At the r2SCAN with HSE06 band edges level, the Ru₂Si–CdSe(000-1) interface (remark: this method failed a lab check: a barrier's change between two contacts on one III–V crystal; this method failed a lab check: a barrier's change between two nitrides or other such compounds on Si or Ge) shows an electron barrier of 0.220 eV and a hole barrier of 1.20 eV.

At the r2SCAN+rVV10 with HSE06 band edges level, P4/mbm Ta3B2(110) on Cmc21 Si2N2O(010) (remark: this method failed a lab check: a barrier's change between two metals on one substrate) shows an electron barrier of 3.40 eV and a hole barrier of 3.25 eV.

According to r2SCAN+rVV10 with HSE06 band edges, F-43m CdS(100) covered by Fd-3m LaPt₂(100) (remark: this method failed a lab check: a barrier's change between two metals on one substrate) has an electron barrier of -0.175 eV and a hole barrier of 2.29 eV.

According to r2SCAN+rVV10 with HSE06 band edges, P6₃mc AlN(0001)A covered by Im-3m V(110), fit 3 (remark: this method failed a lab check: a barrier's change between two metals on one substrate) has an electron barrier of 3.01 eV and a hole barrier of 2.64 eV.

At the r2SCAN with hybrid band edges level, a B₂O₃/GaN gate stack (remark: a learned potential made the glass; this method failed a lab check: barrier for electrons) shows an electron barrier of 4.69 eV.

At the r2SCAN with HSE06 band edges level, the NbC–CdSe(0001) interface (remark: this method failed a lab check: a barrier's change between two contacts on one III–V crystal; this method failed a lab check: a barrier's change between two nitrides or other such compounds on Si or Ge) shows an electron barrier of -0.500 eV and a hole barrier of 1.91 eV.

According to r2SCAN+rVV10 with HSE06 band edges, Fm-3m K₂Te(111) covered by P6₃/mmc TaS₂(0001) (remark: this method failed a lab check: a barrier's change between two metals on one substrate) has an electron barrier of 2.53 eV and a hole barrier of 0.248 eV.

At the r2SCAN+rVV10 with HSE06 band edges level, Ir(111) on CaWO4(001) (scheelite structure) shows an electron barrier of 1.66 eV.

According to r2SCAN+rVV10 with HSE06 band edges, Fm-3m KCl(100) covered by P6₃/mmc Sr(0001) (remark: this method failed a lab check: a barrier's change between two metals on one substrate) has an electron barrier of 0.724 eV and a hole barrier of 5.87 eV.

At the r2SCAN+rVV10 with HSE06 band edges level, Pm-3m SrTiO₃(100) covered by Fm-3m Pt(100) (remark: this method failed a lab check: a barrier's change between two metals on one substrate) shows an electron barrier of 0.591 eV and a hole barrier of 2.74 eV. Experiment gives Pt on SrTiO3 a Schottky barrier for electrons of 1.1 eV.

At the r2SCAN+rVV10 with HSE06 band edges level, P2₁/c TaON(111) covered by Fm-3m Pt(100) (remark: this method failed a lab check: a barrier's change between two metals on one substrate) shows an electron barrier of 0.901 eV and a hole barrier of 2.18 eV.

According to r2SCAN+rVV10 with HSE06 band edges, F-43m AgI(110) covered by Pm-3m PdCu₃(110) (remark: this method failed a lab check: a barrier's change between two metals on one substrate) has an electron barrier of 2.21 eV and a hole barrier of 0.0657 eV.

At the r2SCAN+rVV10 with HSE06 band edges level, Fd-3m SrPd2(110) on Pnma CaTiO3(001) (remark: this method failed a lab check: a barrier's change between two metals on one substrate) shows an electron barrier of 0.200 eV and a hole barrier of 3.73 eV.

According to r2SCAN with HSE06 band edges, the MoSi₂–ZnS(001) interface (remark: this method failed a lab check: a barrier's change between two contacts on one III–V crystal; this method failed a lab check: a barrier's change between two nitrides or other such compounds on Si or Ge) has an electron barrier of 1.41 eV and a hole barrier of 1.94 eV.

At the r2SCAN+rVV10 with HSE06 band edges level, P-3m1 Mg₃Sb₂(10-11) covered by Im-3m Li(100) (remark: this method failed a lab check: a barrier's change between two metals on one substrate) shows an electron barrier of -0.0909 eV and a hole barrier of 0.608 eV.

At the r2SCAN+rVV10 with HSE06 band edges level, P6₃mc CdBr₂(0001) [4H polytype] covered by Fm-3m Co₂FeAl(111) (remark: this method failed a lab check: a barrier's change between two metals on one substrate) shows an electron barrier of 0.103 eV and a hole barrier of 3.78 eV.